With r2SCAN+rVV10, we obtain for RbCrSnS₄ [Pm, no. 6] a m_e* along a of 0.41 m₀, an electron m* (∥ b) of 0.60 m₀ and an effective electron mass along c* of 5.6 m₀.

Calculations on CaP₃ [C2/m, no. 12] with r2SCAN yield an electron m* (∥ b) of 0.21 m₀, an electron effective mass at 4° from the normal to the ab plane of 0.51 m₀ and a m_e* at 4° from a of 1.2 m₀.

With r2SCAN, we obtain for Os3Al2Si3 [P-1] an electron m* at 10° relative to [11̄0] of 0.46 m₀, an effective electron mass at 12° to the c direction of 1.0 m₀ and an electron m* at 24° relative to [110] of 4.4 m₀.

Calculations on Li₄PdSnO₆ [C2, no. 5] with r2SCAN yield an electron m* at 7° relative to [101] of 1.1 m₀, an electron m* (∥ b) of 3.1 m₀ and an electron m* at 6° relative to [101̄] of 8.5 m₀.

Calculations on InBr₂F [Immm, no. 71] with r2SCAN+rVV10 yield a m_e* along a of 0.23 m₀, a m_e*[001] of 0.37 m₀ and an electron m* (∥ b) of 0.50 m₀.

Calculations on Sr₂SnTe₃ [Immm, no. 71] with r2SCAN+rVV10 yield an electron m* (∥ b) of 0.054 m₀, a m_e* along a of 1.4 m₀ and a m_e*[001] of 12 m₀.

Calculations on C₁₆H₁₄N₆O [P1̄, no. 2] with r2SCAN+rVV10 yield an electron m* at 7° relative to [111̄] of 4.3 m₀, an electron m* at 13° relative to [111] of 12 m₀ and an electron m* at 6° relative to [11̄0] of 28 m₀.

With r2SCAN, we obtain for Na2AlRh2O6 [C2/m] an electron m* (∥ b) of 35 m₀.

Calculations on FeTaO4 [P2/c] with r2SCAN+U yield an electron m* (∥ b) of 9.4 m₀ and a m_e*[001] of 16 m₀.

Calculations on LiCrGeTe₃ [P2₁/m, no. 11] with r2SCAN+rVV10 yield an electron m* (∥ b) of 0.54 m₀, an effective electron mass at 20° to the c direction of 0.90 m₀ and an electron eff. mass (20° off the (100) normal) of 5.3 m₀.

Calculations on chrysene (C₁₈H₁₂) with r2SCAN+rVV10 yield a m_e* at 10° from a of 0.86 m₀, an electron m* (∥ b) of 2.1 m₀ and an electron effective mass at 10° from the normal to the ab plane of 4.1 m₀.

Calculations on SrMg2Bi2 [I4/mmm] with r2SCAN+rVV10 yield a m_n* parallel to the (001) plane of 0.43 m₀ and a m_e*[001] of 0.20 m₀.